Simulation summary

According to RPBE on rescaled PBEsol geometries, a suspended 0.48 nm diameter [100]-oriented nanowire of Ni (space group Fm3̄m) (periodic cell of 6 atoms, current parallel to the wire, at 300 K) (remark: not checked against measurements) has a ballistic conductance of 2.89 G₀, a ballistic conductance per cross-sectional area of 1.18 ×10¹⁵ S/m², a ratio to the bulk's ballistic conductance per area of 0.671, a ratio to the bulk's conductivity (at the same constant relaxation time) of 0.956 and a share of the ballistic conductance in the majority spin channel of 52 %.

According to PBEsol + non-self-consistent spin-orbit coupling on rescaled r2SCAN geometries, a suspended 0.94 nm diameter [100]-oriented nanowire of PtAl₂ (space group Fm3̄m) (24-atom Al₁₆Pt₈ repeat unit, axial transport at 300 K) (remark: not checked against measurements) has a ballistic conductance of 5.03 G₀, a ballistic conductance per cross-sectional area of 0.561 ×10¹⁵ S/m², a ratio to the bulk's ballistic conductance per area of 0.645 and a ratio to the bulk's conductivity (at the same constant relaxation time) of 0.334.